Computed values

Calculations on an In vacancy near the interface of Al2O3 on cation-terminated In0.5Ga0.5As(001) (3.3 Å into the In0.5Ga0.5As from interface 2, the lower cation-terminated (001) face of In0.5Ga0.5As against Al2O3, at a site bonded to 4 As) with r²SCAN (remark: one site in one model; one charge is only metastable; the defect moves or rebonds away from this site; not converged with the cell's size; the same calculation in HSE06 missed its lab check) yield an ε(+3/+2) − E_VBM, In0.5Ga0.5As of 0.56 eV.